Simulation summary

- SiGe [P63/mmc]: AM05 (remark: doubtful: it includes the strain energy of another functional's geometry) ΔE relative to Cm 258.8 meV/atom